DFT results

| Crystal | Symmetry | System | Method | Remark | Result |
|---|---|---|---|---|---|
| tungsten monophosphide | P-6m2 | - | DFT-PBEsol | - | electronic density of states near the Fermi level (within about 0.2 eV) 0.398 states/eV per atom; average electron speed at the Fermi level 6.609 10⁵ m/s |
| LiGaMo2O8 | P-1 | (010)-plane biaxial strain: -1.2% | PET-MAD-S 1.6 (machine-learned potential) | - | elastic strain energy 1.182 meV atom⁻¹; mean in-plane normal stress in the tension-positive convention -1.243 GPa |
| NaCl-type terbium mononitride | - | - | PET-OMat-S (machine-learned potential) | - | longitudinal wave speed cL in a polycrystal 5.798 km s⁻¹; vt (polycrystal) 3.558 km s⁻¹; Debye temperature ΘD from the average sound velocity 473.0 K |
| Mn6SSe4Te | P3m1 | - | PET-OMat-S (machine-learned potential) | without LO-TO splitting | highest optical phonon frequency at Γ 279 cm⁻¹ |
| CoPdPt2Ge2Si2 | I4mm | (001)-plane biaxial strain: +1% | LAK | - | electronic density of states near the Fermi level (within about 0.2 eV) 0.190 states/eV per atom |
| NaBiS2 | I41/amd | -1.2% uniaxial strain along [100] | DFT (LDA) | - | elastic strain energy 1.702 meV atom⁻¹; uniaxial tensile stress (negative in compression) -1.979 GPa |
| Tl3Ga3Se4Te2 | - | 2D form | rev-vdW-DF2 | doubtful | EA 5.22 eV |
| CaCdCl4 | - | 2D form, -3% in-plane uniaxial strain perpendicular to the shortest lattice vector | DFT-PBE | - | lattice parameter a 4.044 Å; b-axis length 6.699 Å; average nearest-neighbor distance 2.675 Å; vertical distance between the top and bottom atoms 2.926 Å; smallest first-neighbour distance of chlorine 2.640 Å; longest Cl bond length in the first coordination shell 2.749 Å |
| LuH2 | Fm-3m | on the lattice of LaH2 | DFT (LDA) | - | electronic density of states near the Fermi level (within about 0.2 eV) 0.255 states/eV per atom; average electron speed at the Fermi level 6.058 10⁵ m/s; modulus of rigidity (Hill average) 27.86 GPa; Young's modulus E in the Hill approximation 50.50 GPa; elastic constant C11 53.12 GPa; elastic constant C12 -5.30 GPa |
| WMo | Cmmm | +2% biaxial strain in the (100) plane, other dimensions held | vdW-DF-cx | - | DOS at EF 0.534 states/eV per atom; average electron speed at the Fermi level 7.784 10⁵ m/s |
| GeZrO4 | P21/m | +1% uniaxial strain along [010] | DFT-PBEsol | doubtful | directionally averaged hole effective mass (harmonic mean) 2.850 m_0 |
| NaCl-type vanadium monohydride | - | - | DFT-r2SCAN | without LO-TO splitting | highest optical phonon frequency at Γ 1059 cm⁻¹ |